Task: estimate the MS-PBEl result for tetragonal KTiF2Cl2 (P4/mmm).
Answer: magnetic moment 0.2 μB per atom

Q: What does HSE06 hybrid DFT give for CrIr3 (Pm-3m) (remark: doubtful)?
A: The magnetic moment is 0.3 μB per atom.

Q: What does optB86b-vdW+U give for hexagonal FrMnBr3 (P63/mmc) (remark: not the ground state)?
A: The magnetic moment is 1.0 μB per atom.

Task: estimate the DFT-LDA result for tetragonal Nb10FeRe (I4/mmm).
Answer: magnetic moment 0.0 μB per atom

Task: estimate the PBEsol+SOC result for Cu2MnSiSe4 (I-42m) (+1.6% biaxial strain in the (001) plane).
Answer: magnetic moment 0.6 μB per atom

Q: What does WC give for FeAl (Imma) (+3% biaxial strain in the (001) plane, other dimensions held)?
A: The magnetic moment is 1.0 μB per atom.

Task: estimate the r2SCAN meta-GGA result for double perovskite Ba2HoSbO6 (-1.5% biaxial strain in the (001) plane) (remark: not the ground state).
Answer: magnetic moment 0.4 μB per atom

Task: estimate the DFT (PBEsol) result for tetragonal TiVCo2Bi2 (P-4m2) (on the lattice of TiVCo2Sb2).
Answer: magnetic moment 0.2 μB per atom